Simulation summary

[PBEsol on r2SCAN+rVV10 geometries] perovskite SrZrO3 with 1 W for Zr and 1 Sr vacancy in 8 formula units, lowest arrangement found, stress-free, space group P1, pseudocubic axes a ≤ b ≤ c (remark: not checked against measurements): average BEC of Sr along a = 2.47 e, ⟨Z*bb⟩ of Sr = 2.50 e, average Born effective charge of Sr along the c axis = 2.52 e, average BEC of Zr along a = 6.06 e, ⟨Z*bb⟩ of Zr = 6.00 e, average Born effective charge of Zr along the c axis = 6.17 e
[PBEsol on r2SCAN+rVV10 geometries] perovskite-phase SrTiO3 with Ca occupying 4 of the Sr sites in 8 formula units, (111)-oriented film, +2% biaxial epitaxial strain, one SQS supercell, P1 symmetry, apc ≤ bpc ≤ cpc (remark: not checked against measurements): average BEC of Sr along a = 2.48 e, ⟨Z*bb⟩ of Sr = 2.55 e, average Born effective charge of Sr along the c axis = 2.65 e, average BEC of Ca along a = 2.57 e, ⟨Z*bb⟩ of Ca = 2.53 e, average Born effective charge of Ca along the c axis = 2.49 e